DFT results

diamond-structure Ge (Fd-3m) in which Al replaces 1.56% of the atoms (N_Al = 6.8×10²⁰ cm⁻³), neutral dopants in a periodic supercell, undoped r2SCAN lattice parameters, without SOC, CBM taken at L by HSE06 on r2SCAN geometries (remark: not checked against measurements) => number of free holes per dopant 1
anatase TiO$_2$, W-on-Ti substitution ($\mathrm{W_{Ti}}$) by DD-RSH-CAM (remark: a further charge may be stable) => highest stable charge 2 e, lowest stable charge 0.00 e
NH$_2$/NH-terminated β-Si$_3$N$_4$(0001) (6.0 NH$_2$ nm⁻², 6.0 NH nm⁻²), band of the antisymmetric C-H stretch of CH3 bonded to N (the 2nd highest in wavenumber of 3 such; one mode per cell) at the reacting site after the step N-H* + HfCp(NMe2)3 → N-Hf(C5H5)(NMe2)2* + HNMe2, lateral cell size 1.5 nm² by r2SCAN+rVV10 (remark: such values missed their lab check in r2SCAN+rVV10; the product may have lower forms) => harmonic wavenumber 3061 cm-1, anharmonic wavenumber (Morse estimate) 2921 cm-1, harmonic wavenumber with D in place of H 2263 cm-1
gas-phase dissociation Hhfac → CF3C(O)CHC(CF2)OH + F, parent molecule: hexafluoroacetylacetone (enol) by r2SCAN-D4//ωB97X-D3(BJ) (remark: not checked against measurements) => bond dissociation energy at 0 K 4.60 eV
Ta(N(CH3)2)(NH) adsorbed on N-terminated ε-TaN(10-11) by rev-vdW-DF2 => net Bader charge on the adsorbate -0.45 e, work function change on adsorption (one adsorbate per 1.12 nm²) -0.87 eV, highest harmonic wavenumber of the adsorbate 3360 cm-1
adsorbate-free Ge(100) with buckled Ge-Ge dimers in a p(2×2) arrangement, F atom (bonded to Ge of the surface; F-surface Ge 1.77 Å) of reacted XeF2 (split into Xe (with no bond to the surface) and 2 × F (on Ge)), 0.78 nm⁻² coverage by r2SCAN+rVV10 (remark: other products may be lower) => height above the adsorbate-free surface's top heavy atom 1.2 Å
clean (0001)-oriented α-Al$_2$O$_3$ slab, etch step *AlCl + HCl(g) → *AlCl-Cl + H (on 1 O) (HCl splitting its H-Cl bond; once the site has reacted with 1 HCl), lateral cell area of 1.37 nm² by rev-vdW-DF2//r2SCAN+rVV10 (remark: not checked against measurements) => adsorption energy before reaction (negative if bound) -0.83 eV, reaction energy (from the separated reactants to the product) -0.26 eV
C-substituted Pca2₁ HfO$_2$, 3.12% of cation sites, zero stress, single Hf$_{31}$CO$_{64}$ SQS cell, homogeneous polarization switching with polar and spacer layers interchanged by r²SCAN (remark: the same calculation in r2SCAN+rVV10 missed its lab check; real films switch at far lower fields) => intrinsic coercive field from the path's steepest slope (forward) 13.3 MV/cm, intrinsic coercive field from the path's steepest slope (backward) 7.9 MV/cm